First-principles data

According to r2SCAN, a WN contact to diamond(110) has an interface energy of 2.83 J/m².
According to r2SCAN, CuZn on Si(111) has an interface energy of 0.94 J/m².